Compound	Symmetry	System	Theory	Remark	Result
α-cristobalite SiO₂(101) at a hydroxyl coverage of 4.9 nm⁻² (one OH per silanol Si)	-	reaction Mg-O-H* + LaCp3 → Mg-O-La(C5H5)2* + CpH (next cycle's ligand exchange; following O-H* + MgCp2 → O-Mg(C5H5)* + CpH and then O-Mg(C5H5)* + H2O → O-Mg(OH)* + CpH; the grafted Mg is bonded to two O and one OH of the surface), calculated in a cell of 1.63 square nanometers	HSE06-D3(BJ)//r2SCAN+rVV10	the reference surface relaxed to a lower form; the starting fragment isn't quite the equation's	E_LUMO − E_vac of the slab after reaction, with any gaseous byproduct removed -1.34 eV
Co(0001) clean surface	-	reaction BCl3 → BCl2* + Cl* (dissociative adsorption), cell cross-section 0.84 nm² parallel to the surface	rev-vdW-DF2//r2SCAN+rVV10	not checked against measurements	reactant adsorption energy (negative if bound) -1.25 eV; ΔE_rxn from the separated reactants to the product -1.75 eV
an O vacancy with added H near the interface of Si4O5N2 on Si(001)	-	4.7 Å into the amorphous Si4O5N2 from interface 1	TASK	one site in one model; shallow levels aren't counted	stable charge state q for E_F = E_V (Si) 1 e; thermodynamically stable charge state for E_F at the Si CBM 0.00 e
bare monoclinic HfO2(001)	-	surface O atom (bonded to H and 2 Hf; donating an H bond to O; level with the adsorbate-free surface's top heavy atom) beside reacted iPrOH (split into C3H7O (on Hf) and H (on O)), coverage 0.95 per nm²	PBEsol ΔSCF on r2SCAN+rVV10 geometries	its lab check passed, but had no case like this; the surface is metastable, as it has a lower form; other products may be lower	E_B(O 1s) (adsorbate-free surface E_vac = 0, calibrated to one experimental line) 537.31 eV; O 1s chemical shift referenced to the substrate's own O 1s line 1.12 eV
Lu-substituted polar orthorhombic HfO₂ with Lu on 6.25% of cation sites and 1.56% of the O sites vacant to compensate it	-	(111) film with ε_xx = ε_yy = +2% in the film plane, one Hf₃₀Lu₂O₆₃ SQS supercell, homogeneous reversal, former spacer layers carrying the polarization afterwards and former polar layers acting as spacers	PBEsol	the same calculation in r2SCAN+rVV10 missed its lab check; another path to the same state is lower; real films switch at far lower fields	intrinsic E_c from the steepest slope of the path (forward) 16.2 MV/cm; E_c (intrinsic, max. path slope, backward) 13.9 MV/cm
amorphous indium gallium zinc oxide with an atomic ratio of In:Ga:Zn = 2:1:1	-	Ga atom (bonded to 5 O; 2.83 Å from the defect) at an O vacancy holding one H (charge -1; as H on metal; the missing O was bonded to 3 In and 1 Zn; nearest metals Zn at 1.7 Å, In at 1.9 Å, In at 2.0 Å, In at 2.4 Å and Ga at 3.7 Å)	LAK on r2SCAN geometries	such values missed their lab check; a learned potential made the glass; it may ionize in a larger cell; metals trap two of the electrons, and in HSE06 such forms are almost never as stable as charge +1	NQCC C_Q for Ga-71 -11.2 MHz
Ge4Se3S	P-1	interstitial Mn, an ordered alloy	DD-RSH-CAM	this charge state isn't settled	nearest-neighbour distance d_NN of Mn (neighbour: S), charge +2 2.40 Å; nearest-neighbour distance d_NN of Mn (neighbour: S), charge 0 2.34 Å
4H-silicon carbide	-	phosphorus at the carbon position neighboring scandium at the silicon position, 4H phase, charge state 0, on the C site coordinated by 4 Si at 1.89 Å and the Si site coordinated by 4 C at 1.88 to 1.89 Å	r²SCAN	-	mean Bader charge on 2 C atoms at 4.9 Å from the defect centre -2.74 e; net Bader charge of one silicon atom located 5.5 Å from the centre of the defect 2.71 e
a free-standing (011) film of 8 cation layers cut from polar orthorhombic (Pca21) ZrO2	-	polar axis c, with 1 × (O replaced by N on the positive face and O replaced by F on the negative face) per 38 Å² cell	r2SCAN+rVV10	not checked against measurements	mean cation–O bond length for 2-coordinate O on the positively polarized surface 2.01 Å; average q_Bader of O bound to 2 cations (P+ face) -1.28 e
single adatom of W on the Ir(111) substrate capped with one pseudomorphic Rh layer	-	-	PBEsol	not checked against measurements; the added element's arrangement is assumed	lowest hopping diffusion barrier 0.551 eV
AlAs	F-43m	perfect screw dislocation, Burgers vector 1/2⟨110⟩, line along ⟨110⟩, core structure: glide set, reconstructed with a double period, dipole array with cores 20 Å apart	r²SCAN	not checked against measurements	min. core bond angle 91 degrees; widest bond angle at the dislocation core 127 degrees; (ΔV/V_bulk)_min of the atomic Voronoi cells at the core -3.9 %; maximum Voronoi volumetric strain of an atom in the core, relative to bulk 7.7 %
BN	F-43m	Si on B's site next to a vacancy of N, in its lowest form at each charge	DD-r2SCAN	not checked against measurements	P_min (q = 0), lowest principal value of the elastic dipole tensor P_ij (P > 0 for expansion) -13.5 eV; intermediate principal elastic dipole component, charge 0 (sign convention: positive = expansive) 18.9 eV; highest principal component of the elastic dipole tensor, P_max (charge state 0, positive for expansion of the host) 18.9 eV
Si2N2O	Cmc21	Co on Si's site, charge -2, spin 3/2, about C1 symmetry	r2SCAN on HSE06 geometries	-	total spin-up minus spin-down population of the Co atoms 2.58 electrons; total spin-up minus spin-down population of the N atoms 0.25 electrons; total spin-up minus spin-down population of the O atoms 0.11 electrons; total spin-up minus spin-down population of the Si atoms 0.06 electrons
β-silicon nitride	#176	oxygen in an interstitial position neighboring oxygen in an interstitial position, spin-polarized, total moment 0 μB at charge state 0 and 1 μB at charge state -1, not the lowest-energy structure but a metastable one at charge state 0	r²SCAN	from an extrapolated curve; such barriers missed their lab check, and real ones can be far lower	Marcus activation energy for electron capture by the defect in charge state 0 2.05 eV; E_b,p (classical, CC diagram, q = -1 before capture) 0.00 eV; nonradiative hole capture barrier in the Marcus approximation, charge state -1 before capture 0.00 eV
amorphous indium gallium zinc oxide with an atomic ratio of In:Ga:Zn = 2:1:2	-	O atom (bonded to 1 Ga and 2 Zn at 1.84 to 1.99 Å), pristine, quenched model 6	LAK on r2SCAN geometries	such values missed their lab check; a learned potential made the glass	¹⁷O QCC (C_Q) 3.45 MHz
tetragonal titanium aluminide	#123	L1_0 structure, equibiaxial tension in the (001) plane, stress-free along the normal	r²SCAN	run without spin, though a magnetic state lies lower at the highest stress; past the first instability in r2SCAN	length of the most stretched Ti–Ti bond at 8% biaxial strain 3.036 Å; length of the most stretched Ti–Ti bond at 9% biaxial strain 3.064 Å; length of the most stretched Ti–Ti bond at 10% biaxial strain 3.092 Å
transition state of the gas-phase protolysis Ti(CH3CH(CH3)O)4 + CH3OH → Ti(CH3CH(CH3)O)3(CH3O) + CH3CH(CH3)OH	-	singlet pathway	ωB97X-D3(BJ)	-	magnitude of ν_imag 885 cm⁻¹; Hirshfeld charge of the first reactant fragment 0.00 e
H in place of one Ru atom 4.2 Å below the Ru(0001) surface	-	H sits at the side of the vacancy, whose formation is included	RPBE on rescaled rev-vdW-DF2 geometries	the same calculation in rev-vdW-DF2 missed its lab check on pure metals	E_f(H_Ru) with μ_H = ½ E(H₂, g) and μ_Ru from bulk Ru 2.49 eV
ZB gallium arsenide	-	gallium on the arsenic site neighboring an arsenic vacancy, spin-polarized, total moment 1 μB at charge state -2 and 0 μB at charge state -3, not the lowest-energy structure but a metastable one at charge state -2	DD-r2SCAN	one charge is never the lowest (negative U); the same atoms are lower as another defect; such values missed their lab check	vertical emission energy for radiative capture of an electron by the defect in charge state -2 0.18 eV; vertical photoionization energy for electron emission from charge state -3 0.53 eV; vertical emission energy for radiative hole capture at charge state -3 0.81 eV; vertical photoionization energy for hole emission from charge state -2 1.17 eV
an O vacancy holding one H in amorphous In-Ta oxide (In:Ta = 5:1)	-	mean over sites	HSE06 + transition-state theory with r2SCAN prefactors	a learned potential made the glass; not checked against measurements; in r2SCAN it would probably ionise first at some sites	log10 hopping rate [s⁻¹], easiest (lowest-E_a) H hop among metals, charge +1, 100 °C -2.7; log10 hopping rate [s⁻¹], easiest (lowest-E_a) H hop among metals, charge +1, 250 °C 1.8; log10 hopping rate [s⁻¹], easiest (lowest-E_a) H hop among metals, charge +1, 400 °C 4.4
Si–N bond cleavage in Si(CH₃)(OH)₂-NHSiH₃ (SiCN cluster model) by two HF molecules in aqueous solution	-	explicit solvation by 3 extra waters, 1 molar etchant in preassociated form, associative channel	r2SCAN-D4/SMD//B3LYP-D4	this method missed its lab check; the change with temperature is unreliable; ωB97M-V's Si-N barriers are far below those from measured etch rates	common logarithm of the transition-state theory (TST) rate per bond per second with 1 molar pre-associated etchant at 80 °C 5.7
O-deficient, Al-doped monoclinic Hf₀.₇₅Zr₀.₂₅O₂ (P21/c), 6.25% of cation sites holding Al and 1.56% of O sites empty for charge neutrality	-	fully relaxed, single Hf₂₃Zr₇Al₂O₆₃ SQS	r2SCAN+rVV10	-	monoclinic cell angle 99.3 degrees; crystal volume per cation-sublattice site 34.20 Å^3
Mg-alloyed rock-salt CaO containing 4 Mg in place of Ca per 16 formula units	-	space group Cm, single quasi-random configuration, relaxed stress-free cell	r2SCAN+rVV10	not checked against measurements	O-projected weight of the valence band edge 0.98; Ca contribution to the conduction band minimum 0.95
gaseous ZnEt2(NH3)	-	name: amminediethylzinc	G0W0@ωB97X-D3(BJ)//ωB97X-D3(BJ)	not checked against measurements	IE of occupied level 8, numbered from the top with degenerate levels merged 13.9 eV; IE of occupied level 9, numbered from the top with degenerate levels merged 14.1 eV; IE of occupied level 10, numbered from the top with degenerate levels merged 14.3 eV; IE of occupied level 11, numbered from the top with degenerate levels merged 14.5 eV; IE of occupied level 12, numbered from the top with degenerate levels merged 15.3 eV; IE of occupied level 13, numbered from the top with degenerate levels merged 15.4 eV
In_Hf near the a-HfO₂/a-InGa₃Zn₂O₈ interface	-	at a depth of 1.8 Å in amorphous HfO₂ from interface 1, 6-fold coordinated by O	TASK	one site in one model; shallow levels aren't counted	energetically favored charge state with the Fermi level at the top of the valence band of amorphous InGa₃Zn₂O₈ 1 e; stable charge q with the Fermi energy at the amorphous InGa₃Zn₂O₈ conduction-band edge -1 e
hydroxyl-covered (0001) face of hexagonal La₂O₃ with an areal density of 10.0 OH nm⁻²	-	reaction OH* + aniline → NHPh* + H2O (surface group's replacement), cell cross-section 1.20 nm² parallel to the surface	HSE06-D3(BJ)//r2SCAN+rVV10	not checked against measurements; a more strongly bound state lies off this path	reactant adsorption energy (negative if bound) -1.04 eV
SiH2Cl2 adsorbed on Ru/Si-terminated CsCl-type RuSi(110) precovered with 16.5 Ru per nm²	-	0.97 nm² of surface per periodic cell	RPBE//rev-vdW-DF2	the same calculation in rev-vdW-DF2 missed its lab check on clean surfaces; the program warned about an electronic state; an adsorbed state may be short-lived; it may split as it lands; it binds differently on the clean surface	ΔΔE_ads vs. clean surface (positive = weaker binding) 1.05 eV
MoBr₄(g) + 12 SiH₂Cl₂(g) → MoSi₂(s) + 8 SiHCl₃(g) + 2 SiBr₂(g) + 8 H₂(g)	-	-	ωB97M(2) with measured sublimation enthalpies and rev-vdW-DF2's formation energy of the solid	the same calculation in ωB97M-V missed its lab check	heat of reaction at 298 K (ΔH) -2.06 eV
clean cubic TaN(100) in a distorted geometry	-	C atom (bonded to 2 H, N and C; one of 4 alike) of intact adsorbed Hf(NEtMe)4, coverage = 0.65/nm2	PBEsol ΔSCF on r2SCAN+rVV10 geometries	not checked against measurements; the thin slab distorts; the surface is metastable, as it has a lower form; the slab is probably too thin, so it may be 0.4 eV off; the hole is probably overscreened in this small cell	core-level C 1s binding-energy shift (relative to C bonded to 2 H, N and C in gaseous Hf(NEtMe)4, after adding the adsorbate-free surface's work function) -0.91 eV
a-In-Zn-O (cation ratio In:Zn = 1:2)	-	O atom (bonded to 4 Zn; 3.75 Å from the defect) at an O vacancy holding one H (charge -1; as H on metal; the missing O was bonded to 4 Zn; nearest metals Zn at 1.7 Å, Zn at 1.8 Å, Zn at 2.3 Å, Zn at 3.2 Å and Zn at 3.4 Å)	HSE06 on r2SCAN geometries	such values missed their lab check; a learned potential made the glass; it may ionize in a larger cell; metals trap two of the electrons, and in HSE06 such forms are almost never as stable as charge +1; includes a lasting rearrangement of the glass	¹⁷O QCC (C_Q) 2.77 MHz
the aqueous cleavage of the V-O bond of VO(OH)2-OVO(OH)2 (a cluster model of V2O5) by H2O2 (keeping its O-O bond)	-	3 further explicit waters, etchant at 1 mol/L, a path on which the metal first binds the new group	ωB97M-V/SMD//B3LYP-D4	this method missed its lab check; the change with temperature is unreliable; the metal has fewer neighbors than in many solids, so may react far more easily than its film; the metal may hold too few waters; ωB97M-V's barriers on metals are below measured ones; forms with a further bridge, which can be much lower, were left out	lg(k/s⁻¹) per bond from Eyring theory at 80 °C and c(etchant) = 1 mol/L 4.8
amorphous indium gallium zinc oxide with an atomic ratio of In:Ga:Zn = 1:3:2	-	O atom (neighbours Zn at 1.94 Å (which has 4 O), Zn at 2.01 Å (4 O), Zn at 2.06 Å (4 O), In at 2.17 Å (6 O)), quenched sample no. 8, free of defects, convolved with a 1 eV broadening function, energies calibrated on the observed peak of ZnO	r2SCAN with a full core hole	not checked against measurements; a learned potential made the glass	maximum cross-section σ_max of the 1st of 2 O K-edge absorption peaks 1.13 Mb; O K-edge absorption cross section at the 2nd of 2 peaks 0.91 Mb